{"compound": "tetragonal SrCu4Al2", "space_group": "No. 140", "method": "r2SCAN", "average volume per atom [Å³/atom]": 16.3}
{"compound": "CrB-type tantalum monoboride", "system": "(150) facet", "lab value": "TaB (Cmcm): work function = 2.89 eV", "method": "r²SCAN+rVV10", "electron work function [eV]": 4.71}
{"compound": "tetragonal Rb3Br2Cl", "space_group": "No. 123", "method": "HSE06", "calculated minimum direct band gap [eV]": 5.65, "calculated Eg^SOC [eV]": 5.47}
{"compound": "KInO2", "space_group": "R-3m", "system": "(10-14) surface", "method": "r²SCAN+rVV10", "surface energy σ [J/m²]": 0.75}
{"compound": "hexagonal Ca3GaN3", "space_group": "No. 176", "system": "elements: metals", "method": "r2SCAN", "minimum site-exchange energy of two unlike atoms [eV]": 3.73}
{"compound": "Ag2HgSnTe2Se2", "space_group": "C2", "method": "r²SCAN+rVV10", "mass density [g cm⁻³]": 6.47, "decomposition energy ΔEd (compound minus competing phases) [meV atom⁻¹]": 41, "cohesive energy [eV/atom]": 2.82}
{"compound": "monoclinic BaBe(PO4)F", "space_group": "No. 9", "system": "(010) facet", "method": "r²SCAN+rVV10", "semilocal EA [eV]": 0.56, "depth of the valence band maximum below the vacuum level in semilocal DFT [eV]": 7.67}
{"compound": "Zr2TiN", "space_group": "Immm", "system": "interstitial Si", "method": "r2SCAN", "Si binding energy (one added atom) [eV]": -0.85, "excess volume of the cell with one added Si atom over the pristine cell [Å3]": 18.5, "total magnetic moment of the cell with one extra Si atom relative to the pristine cell [μ_B]": 0.00}